Computed values

According to PBEsol+SOC, Sn2Cu2Sr (C2/m, #12) has a room-temperature resistivity of 18 uOhm cm.
According to r²SCAN+rVV10, ordered Sr0.8Ca0.2S (I4/mmm, #139) has an average on-site IFC (Sr) of 94 N/m, an average on-site IFC (Ca) of 66 N/m and an average on-site IFC (S) of 83 N/m.
At the r2SCAN level, VCu3SeS3 (R3m, #160) (remark: without LO-TO splitting) shows a highest optical phonon frequency at Γ of 446 cm^-1.
At the r2SCAN level, ZrY2S5 (Pnma, #62) (at 600 K) shows a κL ∥ a (within one 100 nm grain) of 1.2 W m-1 K-1, an intragrain lattice thermal conductivity along b for a grain size of 100 nm of 1.6 W m-1 K-1 and a κL ∥ c (within one 100 nm grain) of 1.6 W m-1 K-1.
At the r2SCAN level, BeHg3S4 (I-42m, #121) (remark: signs depend on the cell's orientation) shows a piezoelectric charge constant (d14) of -24.9 pC/N and a piezoelectric charge constant (d36) of -7.3 pC/N.
At the r2SCAN level, Ga3Na4Si3O12Br sodalite (at 600 K) shows a κL of 1.5 W m-1 K-1, a lattice contribution to thermal conductivity in the isotopically pure limit of 1.5 W m-1 K-1, a lattice thermal conductivity of a polycrystal with 100 nm grains of 1.2 W m-1 K-1, a phonon thermal diffusivity Dph of 0.66 mm²/s, a CV of 2.34 MJ/(m³ K) and a mode-heat-capacity-weighted average anharmonic linewidth as a percentage of frequency of 5.9.
According to r²SCAN+SOC, holes in NaNdS2 (R-3m) has a Seebeck coefficient S at T = 900 K and doping concentration 1e+18 cm⁻³ of 793 μV K⁻¹, a Seebeck coefficient S at T = 900 K and doping concentration 1e+19 cm⁻³ of 595 μV K⁻¹, a Seebeck coefficient S at T = 900 K and doping concentration 1e+20 cm⁻³ of 397 μV K⁻¹ and a Seebeck coefficient S at T = 900 K and doping concentration 1e+21 cm⁻³ of 209 μV K⁻¹.
According to r2SCAN, Zn2MgSe3 (Cc, #9) (at 600 K) has a κL ∥ a (within one 100 nm grain) of 3.1 W m-1 K-1, an intragrain lattice thermal conductivity along b for a grain size of 100 nm of 2.8 W m-1 K-1 and a κL ∥ c (within one 100 nm grain) of 3.2 W m-1 K-1.
At the r2SCAN level, Cu2CaO4 (I41/a, #88) (at 600 K) shows a κL along a of 7.0 W m-1 K-1, a b-direction phonon thermal conductivity kph of 7.0 W m-1 K-1 and a κL,c of 9.4 W m-1 K-1.
According to r²SCAN+U, CoSr2O2Cl2 (I4/mmm, #139) has an average on-site IFC (Sr) of 101 N/m, an average on-site IFC (Co) of 171 N/m, an average on-site IFC (O) of 141 N/m and an average on-site IFC (Cl) of 54 N/m.
At the r²SCAN+SOC level, GaZn2AgO4 (I-42m, #121) (remark: The undoped crystal's own electrons and holes change the coefficient by 10 μV/K or more up to 10¹⁹ per cm³ at 600 K and up to 10²⁰ at 900 K, and the second set's often at heavier doping and lower temperature too. Those values, of which some even have their sign reversed, hang on the gap, and on giving electrons and holes the same relaxation time. r2SCAN usually makes a gap too narrow. HSE06 gives these bands a gap of 1.60 eV) shows an undoped Seebeck coefficient at 300 K in the density-of-states scattering model of -648 μV K⁻¹, an undoped Seebeck coefficient at 600 K in the density-of-states scattering model of -284 μV K⁻¹ and an undoped Seebeck coefficient at 900 K in the density-of-states scattering model of -178 μV K⁻¹.
According to r²SCAN+rVV10 and r²SCAN, AlCdCuTe3 (Cm, #8) has a Fröhlich coupling constant α for electrons of 0.214, an e⁻ polaron binding energy of 5.2 meV, an effective mass of the electron polaron of 0.13 m₀, a Fröhlich coupling constant α for holes of 0.411, a polaronic binding energy of a hole of 10 meV and a polaron-renormalised hole mass of 0.38 m₀.
According to r²SCAN+rVV10, BiSr4PO (I4mm, #107) has a shortest Sr–O bond length of 2.44 angstrom, a shortest Sr–P bond length of 3.06 angstrom and a shortest Sr–Bi bond length of 3.36 angstrom.
At the r²SCAN+rVV10 level, In2PrCl5 (Pnma, #62) shows an average on-site IFC (Pr) of 140 N/m, an average on-site IFC (In) of 22 N/m and an average on-site IFC (Cl) of 49 N/m.
According to r²SCAN+rVV10 and r²SCAN, Ge2S3 (Pnma, #62) has a band center of the strongest IR absorption of 207 cm^-1, an integrated intensity of the strongest infrared absorption band of 625 km/mol, a combined IR intensity of all vibrational modes of 2069 km/mol and a highest longitudinal-optic (LO) polar mode frequency of 369 cm^-1.
At the r2SCAN level, Tl3TaSe4 (I-43m) (remark: signs depend on the cell's orientation) shows a second-order nonlinear coefficient d14 of 13.2 pm/V.
According to r²SCAN+SOC, valence-band holes in uklonskovite (NaMg(SO4)F·2H2O) (remark: The holes are so heavy that they may hop rather than move in bands, which the calculation assumes) has a maximum PF/τ at 300 K of 6.0 ×10¹⁰ W/(m K² s), a maximum PF/τ at 600 K of 6.8 ×10¹⁰ W/(m K² s) and a maximum PF/τ at 900 K of 6.5 ×10¹⁰ W/(m K² s).
According to r2SCAN, AlScSr2O5 (Cmc21, #36) has an average on-site IFC (Sr) of 135 N/m, an average on-site IFC (Sc) of 278 N/m, an average on-site IFC (Al) of 404 N/m and an average on-site IFC (O) of 186 N/m.
At the r²SCAN+SOC level, valence-band holes in ordered Hf0.5Ti0.5O2 (Cmmm, #65) shows a Seebeck coefficient S at T = 600 K and doping concentration 1e+18 cm⁻³ of 672 μV K⁻¹, a Seebeck coefficient S at T = 600 K and doping concentration 1e+19 cm⁻³ of 474 μV K⁻¹, a Seebeck coefficient S at T = 600 K and doping concentration 1e+20 cm⁻³ of 278 μV K⁻¹ and a Seebeck coefficient S at T = 600 K and doping concentration 1e+21 cm⁻³ of 109 μV K⁻¹.
At the r2SCAN level, ThRb2Si3O9 (P63/m, #176) shows a clamped-ion dielectric permittivity ε(∞) of 2.63, a vibrational part of the static dielectric constant of 5.43, a n of 1.62, an optical anisotropy Δn of 0.030, a sub-bandgap reflectance of 0.056 and an electronic polarizability αe of 20.7 Å³ per formula unit.
According to r²SCAN+rVV10 and r²SCAN, Mg4TeSe2S (P-4m2) (remark: signs depend on the cell's orientation) has a piezoelectric charge constant (d15) of 9.9 pC/N and a piezoelectric charge constant (d31) of 5.6 pC/N.
At the r²SCAN+U level, SnSc2FeO6 (P1, #1) (remark: without LO-TO splitting) shows a highest optical phonon frequency at Γ of 646 cm^-1.
According to HSE06, perovskite CrGdO3 has a clamped-ion dielectric permittivity ε(∞) of 4.75, a n of 2.18, an optical anisotropy Δn of 0.028, a sub-bandgap reflectance of 0.138 and an electronic polarizability αe of 7.42 Å³ per formula unit.
At the r²SCAN+rVV10 level, W2CrTe2Se4 (Pc, #7) (at 300 K) (remark: metallic, and in good metals electrons carry most of the heat; the lattice part leaves out scattering by electrons, so may be too high) shows a κL along a of 1.2 W m-1 K-1, a b-direction phonon thermal conductivity kph of 32 W m-1 K-1 and a κL,c of 32 W m-1 K-1.